Within transition-state theory on optB88-vdW//r²SCAN+rVV10, the reaction [C4H9S]* + GaCl3 → Cl* + [C4H9S]GaCl2 at a full inhibitor layer of butanethiol (bound by BuSH → C4H9S* + ½ H2; 5.6 per nm²) on TiN (100), bare (1.78 nm² cell, gas at 10 Pa) (remark: not checked against measurements; from a constrained structure, not a true saddle; in the adsorbed product the ligand only bridges to the surface; other bonds change too; the reference layer relaxed to a lower form; the top may be a constrained point on the way into the layer; with estimated vibrations) is found to have a log10 of the reverse rate constant in s⁻¹ (250 °C) of -0.2.
Within transition-state theory on r²SCAN+rVV10, the reaction C5H15N2Si* → CH3* + C4H12N2Si* at a full inhibitor layer of tris(dimethylamino)(methyl)silane (bound by SiMe(NMe2)3 → SiC5H15N2* + C2H6N*; 1.3 per nm²) on bare Mo(110) (1.54 nm² cell) (remark: this method missed its lab check on layers' densities and losses; a higher saddle may lie on the way; the products may lie far above their lowest places; with estimated vibrations) is found to have a log10 of the reverse rate constant in s⁻¹ (250 °C) of 7.7.
Within transition-state theory on rev-vdW-DF2//r²SCAN+rVV10, the reaction WOCl4 → WOCl4* (between the inhibitors) at a full inhibitor layer of butanethiol (bound by BuSH → C4H9S* + ½ H2; 6.1 per nm²), less one molecule per cell, on bare W(110) (1.48 nm² cell, gas at 10 Pa) (remark: not checked against measurements; a lower path may exist; from a constrained structure, not a true saddle; its electronic state is in doubt; the inhibitors move aside, over an unknown barrier; the reference layer relaxed to a lower form; the top may be a constrained point on the way into the layer; with estimated vibrations) is found to have a log10 of the reverse rate constant in s⁻¹ (400 °C) of 4.0 and a log10 of the reaction probability per collision (400 °C) of -0.5.
The reaction [C4H9O3Si]H* + RuO4 → [C4H9O3Si]RuO3(OH)* at a full inhibitor layer of butyltrihydroxysilane (bound by Si(nBu)(OH)3 → SiC4H11O3* + ½ H2; 5.1 per nm²), less one molecule per cell, on bare Ru(0001) (1.57 nm² cell, gas at 10 Pa) was studied in transition-state theory on optB88-vdW//r²SCAN+rVV10 (remark: not checked against measurements; from a constrained structure, not a true saddle; other bonds change too; the reference layer relaxed to a lower form; the top may be a constrained point on the way into the layer; with estimated vibrations), where its log10 of the reverse rate constant in s⁻¹ (250 °C) equals -4.8.
Within transition-state theory on r²SCAN+rVV10, the reaction Ta(NtBu)(NMe2)3 → C10H26N4Ta* + H* (by C-H scission; Ta(NtBu)(NMe2)3 = (tert-butylimido)tris(dimethylamido)tantalum) at a full inhibitor layer of aniline (bound by aniline → C6H6N* + ½ H2; 5.4 per nm²), less one molecule per cell, on Cu (111), bare (1.48 nm² cell, gas at 10 Pa) (remark: not checked against measurements; a product has no bond to the surface, and might desorb; with estimated vibrations) is found to have a log10 of the reverse rate constant in s⁻¹ (250 °C) of 3.6.
Within transition-state theory on rev-vdW-DF2//r²SCAN+rVV10, the reaction Hf(NMe2)4 → HfC8H24N4(H)* (in which the surface's O-H bond parts, with what it took from the surface in brackets; Hf(NMe2)4 = tetrakis(dimethylamido)hafnium) at a full inhibitor layer of butyl(dimethylamino)dimethylsilane (bound by SiMe2(nBu)(NMe2) + H* → SiC6H15* + C2H7N; 2.5 per nm²) on amorphous HfO2 with 6.7 OH/nm² (1.19 nm² cell, gas at 10 Pa) (remark: not checked against measurements; a product has no bond to the surface, and might desorb; one patch of a glass that a learned potential made; with estimated vibrations) is found to have a log10 of the reverse rate constant in s⁻¹ (250 °C) of 9.3.